Calculated properties

individual Fe atom on free-standing graphene with a pore-6 defect (six atoms of one ring removed), its 6 edge atoms each decorated with a single F | rev-vdW-DF2 on r2SCAN+rVV10 geometries (remark: the same calculation in r2SCAN+rVV10 missed its lab check; a lower state that displaces an atom of the sheet isn't counted) | binding energy at the global-minimum site with respect to the free atom, positive if bound: 0.80 eV | ΔE at the most stable site, relative to an adatom on the defect-free sheet: -0.26 eV
a-In-Ga-O (cation ratio In:Ga = 2:1), O atom (bonded to 3 In and 1 Ga; 3.43 Å from the defect) at interstitial H (charge +1; as a hydroxyl; nearest metals Ga at 2.5 Å, Ga at 2.6 Å, Ga at 2.6 Å, In at 2.8 Å and In at 2.9 Å) | DFT-r2SCAN (remark: not checked against measurements; a learned potential made the glass; without the cell's charged background, about 0.2 eV higher per unit of positive charge; with the core hole its sign may differ) | initial-state O 1s core-level binding energy shift relative to the O average in the defect-free film: 0.13 eV | initial-state O 1s core-level shift (CLS) from the same atom's binding energy in the pristine structure: -0.27 eV
a-In-Ga-O (cation ratio In:Ga = 1:1), Ga atom (bonded to 4 O; 2.70 Å from the defect) at interstitial H (charge -1; as H on metal; nearest metals Ga at 1.7 Å, In at 2.0 Å, Ga at 2.7 Å, In at 3.3 Å and In at 3.3 Å) | HSE06 on r2SCAN geometries (remark: such values missed their lab check; a learned potential made the glass; usually not the lowest form at this charge; the sign means little, as η is near 1) | gallium-71 quadrupolar coupling C_Q: 22.8 MHz
amorphous In-Ga-Zn-O (In:Ga:Zn = 3:1:1), H atom (neighbours In at 1.91 Å (which has 4 O), In at 1.92 Å (5 O); nearest O at 2.32 and 2.56 Å) at interstitial H (charge -1; as H on metal; nearest metals In at 1.9 Å, In at 1.9 Å, Ga at 2.7 Å, Zn at 3.0 Å and Zn at 3.0 Å) | HSE06 on r2SCAN geometries (remark: such values missed their lab check, which had only other elements; a learned potential made the glass; usually not the lowest form at this charge; includes a lasting rearrangement of the glass) | ²H quadrupole coupling constant C_Q: 0.037 MHz | EFG asymmetry parameter η: 0.78